Computed values

We ran transition-state theory on r²SCAN+rVV10 (no better than guessing on published processes) on the initial uptake of methoxo(methyl)bis(methylcyclopentadienyl)hafnium after the inhibitor butanethiol (100 Pa; a full layer wherever it stays) on clean Cu(111) vs. amorphous SiO2 with 4.1 OH/nm² (p_precursor = 10 Pa) (remark: this method missed its lab check on sticking probabilities; first steps on ideal surfaces, not a film's selectivity; one patch of a glass that a learned potential made; the limits are for a further step that takes 1 s or no time; the reference surface relaxed to a lower form; the slab has a lower form; this approach missed its lab check on selectivity; uptake on Cu(111) is rough) and found that its lower bound on log10 of the ratio of uptake rates, Cu(111) to SiO2, at 150 °C is -48.3, its lower bound on log10 of the ratio of uptake rates, Cu(111) to SiO2, at 250 °C is -42.0, its upper bound on log10 of the uptake-rate ratio, Cu(111) to SiO2, at 150 °C is -31.1 and its upper bound on log10 of the uptake-rate ratio, Cu(111) to SiO2, at 250 °C is -25.8.